CaRh3O4 in Pm-3n, neutral O vacancy, 32-atom cell by DFT (PBEsol) (remark: doubtful: the average over energy may be far from the value at the Fermi level itself, and can even change the other way) → density of states within about 0.4 eV of the Fermi level 0.847 states/eV per atom
Y₂ZrZn₃ in P-3m1, #164, point defect Va_Y×, calculated in a cell of 36 atoms by hybrid DFT (HSE06) → density of states within about 0.4 eV of the Fermi level 0.733 states/eV per atom
BaSrZn₆In in P3m1, #156 by WC → density of states within about 0.4 eV of the Fermi level 0.494 states/eV per atom
Sr2Sc2Bi2S in I4/mmm, neutral S vacancy, 35-atom cell by DFT (r2SCAN) → density of states within about 0.4 eV of the Fermi level 0.911 states/eV per atom
ordered AgTaSe₂.₅S₀.₅ in Cm, #8 by DFT (r2SCAN) → density of states within about 0.4 eV of the Fermi level 0.064 states/eV per atom, energy of mixing from AgTaS3 and AgTaSe3 in the Cmcm structure 6.199 meV/atom
Pt3Ge2 in Cmcm, Re substituting for Pt (10-fold site), 16.7% Re by DFT (LDA) → density of states within about 0.4 eV of the Fermi level 0.501 states/eV per atom
ordered HfSe₁.₅Te₀.₅ in P3m1, #156 by DFT (r2SCAN) → density of states within about 0.4 eV of the Fermi level 0.142 states/eV per atom
Al₄N₂PAs in R3m, #160 by DFT (r2SCAN) → density of states within about 0.4 eV of the Fermi level 0.074 states/eV per atom
6R-tantalum(IV) sulfide, point defect Se_Ta (site 2 of 2), 1/8 substitution by rev-vdW-DF2 → density of states within about 0.4 eV of the Fermi level 0.406 states/eV per atom
TaNb2W5 in I4/mmm, neutral W vacancy (next to 4 Nb, 2 Ta and 2 W), 32-atom cell by hybrid DFT (HSE06) → density of states within about 0.4 eV of the Fermi level 0.539 states/eV per atom
Li2UN2 in P-3m1 by DFT (PBEsol) → density of states within about 0.4 eV of the Fermi level 0.840 states/eV per atom, spin polarisation near the Fermi level 51.45 %, largest spin moment on one atom 1.268 μB
Cs2TaBrCl3I2 in Fmm2 by DFT (PBEsol) (remark: doubtful: a missing or small moment may come from starting with too little spin, or none) → density of states within about 0.4 eV of the Fermi level 0.757 states/eV per atom
Ca₂Ta₂NiPd₁₁ in I4/mmm, #139 by N12 → density of states within about 0.4 eV of the Fermi level 0.570 states/eV per atom, energy of mixing from CaTaPd6 and CaTaNi6 in the P4/mmm structure 35.81 meV/atom
RhPd₃ in Pm-3m, #221, point defect Pd_Rh×, calculated in a cell of 32 atoms by hybrid DFT (HSE06) → density of states within about 0.4 eV of the Fermi level 1.071 states/eV per atom
Pt₄AgZn₅ in P4/mmm, #123, point defect Va_Pt× (site 2 of 2), calculated in a cell of 40 atoms by DFT (r2SCAN) → density of states within about 0.4 eV of the Fermi level 0.234 states/eV per atom
Fe₂ZnAl in P4/mmm, #123, point defect Ga_Al, 1/8 substitution by hybrid DFT (HSE06) → density of states within about 0.4 eV of the Fermi level 0.323 states/eV per atom, spin polarisation near the Fermi level -33.33 %, net spin moment of the cell 44.04 μB, largest spin moment on one atom 3.001 μB